First-principles data

## Zr8CO3 (C2/m, #12)
HSE06 results
DOS within ~0.4 eV of E_F: 0.441 states/eV per atom

## CuAu5Mn (P4/mmm, #123)
vdW-DF-cx results
DOS within ~0.4 eV of E_F: 0.330 states/eV per atom
highest spin magnetic moment among all atomic sites: 4.191 Bohr magnetons

## Au2Nb (I4/mmm, #139), substitutional W on the Nb site (WNb), site fraction 1/9
PBEsol results
DOS within ~0.4 eV of E_F: 0.655 states/eV per atom

## Ti2RuB2 (P4/mbm)
MS0 results
DOS within ~0.4 eV of E_F: 0.217 states/eV per atom

## Ga4CuRh3La2 (P-4m2, #115), substitutional Pt on the Rh site (PtRh) (4-fold site), 16.7% Pt-doped
PBEsol results
DOS within ~0.4 eV of E_F: 0.691 states/eV per atom

## PtY2Si3 (P6/mmm, #191)
BEEF-vdW results
DOS within ~0.4 eV of E_F: 0.339 states/eV per atom

## Pt4Pd5In4 (P-1), neutral Pd-on-Pt antisite (site 1 of 2), 26-atom cell
r2SCAN-L results
DOS within ~0.4 eV of E_F: 0.414 states/eV per atom

## Sn2MnSbO8 (Cmmm, #65), neutral vacant Sn site (VSn), 24 atoms/cell
r2SCAN results
DOS within ~0.4 eV of E_F: 0.275 states/eV per atom
spin polarisation near the Fermi level: 64.91 %
net spin magnetic moment per cell: 4.002 Bohr magnetons
highest spin magnetic moment among all atomic sites: 2.566 Bohr magnetons

## Zr2HfB6 (P6/mmm, #191)
r2SCAN results
DOS within ~0.4 eV of E_F: 0.093 states/eV per atom

## NbPd14Au (P4/mmm), neutral Au-on-Pd antisite (site 2 of 5), 32-atom cell
MS1 results
DOS within ~0.4 eV of E_F: 1.041 states/eV per atom

## TaIr2Cu (I4/mmm), neutral Ir vacancy, 32-atom cell
HSE06 results
DOS within ~0.4 eV of E_F: 0.391 states/eV per atom

## La5Ru2Ga (Fmmm), Y substituting for La (site 1 of 3), 1 in 20
PBEsol results
DOS within ~0.4 eV of E_F: 0.903 states/eV per atom

## Ti2PBi (P63/mmc, #194), neutral Bi on the P site (BiP), 32 atoms/cell
HSE06 results
DOS within ~0.4 eV of E_F: 0.375 states/eV per atom

## W3TaSe5Te3 (P3m1, #156), substitutional As on the Se site (AsSe) (site 1 of 5), site fraction 1/15
r2SCAN+rVV10 results
DOS within ~0.4 eV of E_F: 0.335 states/eV per atom

## WMo3 (Pm-3n), neutral W vacancy, 32-atom cell
HSE06 results
DOS within ~0.4 eV of E_F: 0.484 states/eV per atom

## ScLa2Te2S2 (I4/mmm, #139)
HSE12s results
DOS within ~0.4 eV of E_F: 0.457 states/eV per atom